PET-OMat-S (machine-learned potential) run on Zn4Ga5Al2 (space group C2/m), (100) surface, 10.4 Å film finished: E_surf = 0.43 J/m2
PET-OMat-S (machine-learned potential) run on (111) SbTi3 surface (space group #221), 11.8 Å thick film finished: E_surf = 1.22 J/m2
OFR2 run on (110) AgCl surface (space group #136), 22.5 Å thick film (remark: doubtful: it includes the strain energy of another functional's geometry) finished: E_surf = 0.07 J/m2
r2SCAN+D3(BJ)-ATM run on InGa3Al2As6 (space group C2), (100) surface, 18.2 Å film (remark: doubtful: it includes the strain energy of another functional's geometry) finished: E_surf = 0.89 J/m2
MACE-MPA-0 (machine-learned potential) run on (11-20) AgIr2Mg6 surface (space group #164), 6.8 Å thick film finished: E_surf = 1.00 J/m2
r2SCAN run on (110) Pb3S3Se2Sn2 surface (space group #107), 8.9 Å thick film finished: E_surf = 0.24 J/m2
PET-OMat-S (machine-learned potential) run on (100) triclinic IrTe2 surface, 9.1 Å thick film finished: E_surf = 0.72 J/m2
r2SCAN+SOC run on (110) HfInSc2 surface (space group #123), 6.9 Å thick film finished: E_surf = 1.32 J/m2